Calculated properties

Compound & System & Functional & Remark & Log10 of the net rate per site in s⁻¹, ignoring competing reactions (150 °C) & Log10 of the net rate per site in s⁻¹, ignoring competing reactions (250 °C) & Log10 of the net rate per site in s⁻¹, ignoring competing reactions (350 °C) & Log10 of the net rate per site in s⁻¹, ignoring competing reactions (450 °C) \\
\hline
methylated a-SiO₂ slab modeling SiOCH, bearing 2.8 Si-CH₃ groups and 1.4 OH groups per nm² & reaction O-H* + SiMe3(NMe2) → O-SiMe3* + HNMe2 (SiMe3(NMe2) = (dimethylamino)trimethylsilane), 10 Pa gas pressure, 1.45 nm² cell & transition-state theory on optB88-vdW//r²SCAN+rVV10 & r2SCAN+rVV10 missed its lab check on sticking probabilities; one patch of a glass that a learned potential made; the slab may have a lower form & 2.0 & 1.2 & 0.7 & 0.3 \\